{"compound": "ZB GaAs", "system": "Ga-site Pt, charge +1, spin 1, about Cs symmetry, nucleus: As with 4 Ga at 2.45 to 2.46 Å, 6.2 Å from the atom with the most spin, mean of 2 alike, the higher in isotropic coupling's size of 2 such", "method": "PBEsol on HSE06 geometries", "remark": "the ground state is unsure; sensitive to the k-mesh", "arsenic-75 quadrupolar coupling constant CQ [MHz]": 14.1, "spin density integrated over the atom's Voronoi cell [electrons]": 0.027}